aqueous equilibrium [AsO2(OH)2]⁻ + H3PO4 ⇌ [As(HPO4)(OH)4]⁻, ligand, in any protonation state: phosphate; ωB97M-V/SMD//B3LYP-D4 with 12 explicit outer waters (remark: not checked against measurements, and ωB97M-V/SMD's mean absolute error on binding constants is 1.8 log units); decadic logarithm of K_eq at 25 °C: -4.9; standard-state reaction Gibbs free energy (25 °C): 28.1 kJ/mol
amorphous In-Zn-O with In:Zn = 1:2, Zn atom (bonded to 4 O; 2.52 Å from the defect) at interstitial H (charge -1; as a hydroxyl; nearest metals Zn at 2.5 Å, Zn at 2.5 Å, Zn at 2.7 Å, In at 2.9 Å and Zn at 3.1 Å); LAK on r²SCAN geometries (remark: such values missed their lab check; a learned potential made the glass; it may ionize in a larger cell; metals trap two of the electrons, and in HSE06 such forms are almost never as stable as charge +1; includes a lasting rearrangement of the glass); zinc-67 quadrupolar coupling C_Q: 13.1 MHz
isolated neutral Be–Si diatomic system, lowest state found, head-on (180° c.m. scattering), c.m. energies; scalar-relativistic Hartree-Fock (remark: not checked against measurements); distance of closest approach at 1000 eV: 0.2408 Å; distance of closest approach at 3000 eV: 0.1274 Å
gas-phase electron-impact dissociative ionization e + SbOF2 → SbOF⁺ + F + 2e; PBE0-D3(BJ)//ωB97X-D3(BJ) (remark: not checked against measurements); thermodynamic energy threshold E_thr at 0 K: 13.27 eV
gas-phase negative ion formation via e⁻ + SeCl4 → SeCl3⁻ + Cl; ωB97M-V//ωB97X-D3(BJ) (remark: not checked against measurements); thermodynamic energy threshold E_thr at 0 K: -2.14 eV
amorphous Ta2O5 with 4.7×10¹⁴ OH/cm², reaction Ru(tmm)(CO)3 → Ru(tmm)(CO)2* + CO (Ru(tmm)(CO)3 = tricarbonyl(trimethylenemethane)ruthenium) at a full inhibitor layer of acetylacetone (enol) (bound by Hacac + OH* → C5H7O2* + H2O; 3.1 per nm²), A = 1.27 nm² per cell; rev-vdW-DF2//r²SCAN+rVV10 (remark: not checked against measurements; an unconfirmed saddle; one patch of a glass that a learned potential made; the slab has a lower form); TS energy relative to separated reactants: 1.38 eV; energy barrier with respect to the adsorbed state: 2.01 eV; inhibitor-induced shift in transition-state energy (inhibited minus uninhibited surface, each at its best site): 0.50 eV
TiN (Fm-3m), cleavage on the (210) plane, cut between atomic planes 0.95 Å apart, with Ti and N outermost on both sides; DFT-r2SCAN (remark: r2SCAN probably overstates the clean faces' magnetism); rigid-body separation energy E_sep at a crack opening of 1.05 Å: 3.438 J/m^2; rigid-body separation energy E_sep at a crack opening of 1.4 Å: 4.221 J/m^2; rigid-body separation energy E_sep at a crack opening of 1.9 Å: 4.867 J/m^2; rigid-body separation energy E_sep at a crack opening of 2.6 Å: 5.282 J/m^2; rigid-body separation energy E_sep at a crack opening of 3.6 Å: 5.510 J/m^2; rigid separation energy in the large-separation limit: 5.611 J/m^2
a-Al2O3/a-In3GaZn2O8 interface with a nearby oxygen vacancy, 1.4 Å into the amorphous Al2O3 from interface 2, total charge +1, reaction: H in the O vacancy → the vacancy + H on a nearby anion; HSE06 + transition-state theory with a kT/h prefactor (remark: one path at one site in one model; not checked against measurements); base-10 logarithm of the zero-point-corrected forward rate in s⁻¹ at 125 °C: -11.6; base-10 logarithm of the zero-point-corrected forward rate in s⁻¹ at 400 °C: -1.4
adlayer of atomic O on Al-terminated γ-TiAl(110), in-plane cell area 1.37 nm²; rev-vdW-DF2 (remark: not checked against measurements; lies above a mixture of thinner and denser layers in rev-vdW-DF2); integral formation energy per adsorbate at 2.2 nm⁻², referred to gaseous O2: -4.57 eV; integral formation energy per adsorbate at 4.4 nm⁻², referred to gaseous O2: -4.49 eV
gas-phase reaction IrBr3 + NH3 → IrBr2(NH2) + HBr; transition-state theory on ωB97M(2)//PBE0-D3(BJ) (remark: not checked against measurements; a ground state's spin is unsure; the products need a change of spin; the barrier from the reactants' complex may be much higher); log10 of the pseudo-first-order rate constant in s⁻¹ at 100 Pa of co-reactant and 200 °C: 0.0; log10 of the pseudo-first-order rate constant in s⁻¹ at 100 Pa of co-reactant and 300 °C: 0.5; log10 of the pseudo-first-order rate constant in s⁻¹ at 100 Pa of co-reactant and 400 °C: 0.9
gas-phase reaction EtCpH → cyclo[C(CHCH3)CHCHCHCH] + H2, EtCpH: 1-ethylcyclopentadiene; rev-vdW-DF2//PBE0-D3(BJ) (remark: the same calculation in ωB97M-V missed its lab check on main-group barriers); activation enthalpy of an individual reaction step at 298 K: 341.9 kJ/mol
wurtzite ZnO with Be on 41.7% of the cation sites, stress-free, one quasi-random Zn28Be20O48 cell; HSE06 on r²SCAN+rVV10 geometries (remark: this method missed its lab check); calculated E_g (counting any defect levels): 4.01 eV